CoCu2Ba2O2S2 (space group No. 139); r2SCAN; density: 5.95 g/cm³; energy above competing phases: 90 meV/atom; cohesive energy: 4.67 eV/atom
HgAgTlTe2 (space group No. 36); r²SCAN+rVV10; density: 8.13 g/cm³; energy above competing phases: 28 meV/atom; cohesive energy: 2.44 eV/atom
Cs3Hg2MnCl9 (space group R-3m); r²SCAN+U+rVV10; computed least direct gap: 1.53 eV
GaAgCs2C6 (space group No. 38); r2SCAN; magnetic moment: 0.0 μB/atom